DFT results

Q: What does optB88-vdW give for BiAsSeTe<sub>2</sub> (No. 160) (at the lattice parameters of BiSbSeTe<sub>2</sub>)?
A: The computed smallest direct gap is 0.197 eV.

Q: What does PBE give for TiSi<sub>2</sub>O<sub>6</sub> (No. 5)?
A: The computed smallest direct gap is 4.365 eV.